First-principles data

Calculations on SrZr(BO3)2 (space group R-3) with r2SCAN meta-GGA yield a formation energy per atom of -3.17 eV atom⁻¹.